Calculated properties

r²SCAN predicts that Au<sub>Si</sub>-O<sub>i</sub> in Si-I (N↑ − N↓ equivalent to 1 μB at q = 0 and 0 μB at q = -1) (remark: such values missed their lab check) has a photoluminescence linewidth at 0 K for recombination of a conduction-band electron with the defect in charge state 0 of 0.10 eV and a PL FWHM (0 K, hole capture, initial charge -1) of 0.10 eV.
r²SCAN predicts that interstitial C next to interstitial H in 4H-SiC (P63mc) (net spin 1 μB at charge 0 and 0 μB at charge -1, in a metastable form at charge -1) (remark: such values missed their lab check) has a PL FWHM (0 K, hole capture, initial charge -1) of 0.40 eV.